Q: What does LAK give for TaNbWMo [#44] (remark: doubtful: it includes the strain energy of another functional's geometry)?
A: The energy relative to the P4mm ordering is 1.134 meV/atom.